Computed values

| Compound | Space group | Case | Functional | Remark | Result |
|---|---|---|---|---|---|
| transition state for O diffusion into Cu(100) | - | O overlayer of areal density 5.1 nm⁻² (3 atoms per cell), most weakly held atom between its optimal sites on the surface and no more than 2.15 Å beneath it, remainder left adsorbed | rev-vdW-DF2 | - | O z-coordinate relative to the top atoms of the clean slab (positive towards vacuum) -0.66 Å; distance between O and the closest Cu atom 1.94 Å; d(O–O) to the nearest other atom of the adlayer 2.77 Å; atoms-in-molecules (AIM) charge of oxygen -1.01 e |
| the aqueous oxidation of the Si-H bond of Si(SiH3)(NH2)(OH)-H (a cluster model of silicon with nitrogen) by HO2⁻ | - | 3 further explicit waters, etchant at 1 mol/L, multistep oxidation | ωB97M-V/C-PCM//B3LYP-D4 | this method missed its lab check; the change with temperature is unreliable; probably overstates the barrier, as another protonated group would leave first; B3LYP-D4 and ωB97M-V disagree, so the saddle may be misplaced; probably too high, as this functional overestimates saddles with a long O-O bond | log10(k$_{Eyring}$/s⁻¹) per bond at 80 °C with 1 mol/L etchant 4.0 |
| rhombohedral lanthanum aluminium oxide | No. 167 | substitutional N on the O site (N$_{O}$), spin magnetic moments of 2 and 1 μB in charge states +1 and 0, respectively | DD-r2SCAN | one charge is never the lowest (negative U); the spin is unsure; such values missed their lab check | ΔE$_{rel}$ at q = +1, initial geometry q = 0 1.03 eV; Huang–Rhys factor on the q = +1 potential energy surface, starting from the q = 0 structure 28; ħω_eff, charge state q = +1, along the +1/0 configuration coordinate 30 meV; ΔE$_{rel}$ at q = 0, initial geometry q = +1 1.13 eV; Huang–Rhys factor on the q = 0 potential energy surface, starting from the q = +1 structure 29; ħω_eff, charge state q = 0, along the +1/0 configuration coordinate 32 meV |
| cadmium(II) telluride | No. 216 | H_i at the 30° Te-core Shockley partial, Burgers vector 1/6⟨112⟩ on the (111) glide plane, line ∥ ⟨110⟩, lowest core energy found, defect spacing 18.5 Å along the line | r2SCAN | not checked against measurements | (+1/-1) transition level above the bulk valence band maximum for the defect in bulk material 1.01 eV |
| polar Pca2₁ HfO$_2$ with cation-site fractions of 6.25% Y and 6.25% Nb | - | (001) film, 0% biaxial strain, Hf$_{28}$Y$_2$Nb$_2$O$_{64}$ SQS cell, homogeneous polarization switching with polar and spacer layers interchanged | r2SCAN+rVV10 | not checked against measurements | polarization switching barrier 66.1 meV per formula unit; reaction energy of polarization switching, E$_{final}$ − E$_{initial}$, without dopant rearrangement -1.5 meV per formula unit; half of the polarisation reversal 2P_s along the c-axis 53.7 μC/cm² |
| H$_3$O⁺-mediated Ga–O bond hydrolysis in GaF$_2$(H$_2$O)–OGa(OH)$_2$(H$_2$O) (Ga$_2$O$_3$ cluster model) in aqueous solution | - | 3 additional explicit water molecules, 1 M etchant, hydrolysis | LC-ωPBE-D3(BJ)/SMD//B3LYP-D4 | this method missed its lab check; the metal has fewer neighbors than in many solids, so may react far more easily than its film; the metal may hold too few waters; ωB97M-V's barriers on metals are below measured ones; forms with a further bridge, which can be much lower, were left out | maximum Gibbs energy rise from the reactants or any minimum to a later transition state at 25 °C 46.6 kJ mol⁻¹; log10(k$_{Eyring}$/s⁻¹) per bond at 25 °C with 1 mol/L etchant 4.6 |
| ordered Hf$_{0.5}$Zr$_{0.5}$O$_2$ | No. 7 | N–Mg complex (N$_{O}$–Mg$_{Hf}$), polar orthorhombic phase, Hf and Zr in alternate (001) planes, charge +2, spin 1/2, on the O site with 2 Hf and 1 Zr at a mean 2.11 Å, about C1 symmetry, nucleus: O with 1 N at 1.34 Å, 1 Mg at 2.09 Å, 1 Zr at 2.39 Å and 1 Hf at 2.89 Å, 1.34 Å from the atom with the most spin | HSE06 | - | Fermi contact hyperfine coupling a$_{iso}$ of ¹⁷O -22.4 MHz; ¹⁷O dipolar hyperfine coupling T (A∥ = a$_{iso}$ + 2T) -36.7 MHz; ¹⁷O quadrupole coupling constant -12.3 MHz; η$_Q$ 0.38; atomic spin population (Voronoi partitioning) 0.197 electrons; local s-channel spin population (PAW-sphere projection) 0.004 electrons |
| GaN(0001) with 0.75 ML OH and 0.25 ML H$_2$O together capping every top Ga atom | - | surface O atom (bonded to H and Ga; accepting 2 H bonds from O, donating an H bond to F; 0.1 Å below the adsorbate-free surface's top heavy atom) beside reacted MoF6 (turned into F6MoO (with O from the slab, on Ga)), areal coverage of 0.95 per square nanometer | r2SCAN on r2SCAN+rVV10 geometries | the slab has an unscreened polarization field; the surface is metastable, as it has a lower form; other products may be lower | initial-state Bader charge of O (no core hole) -1.32 e; Bader charge of O with the core hole (hole charge included) -0.80 e |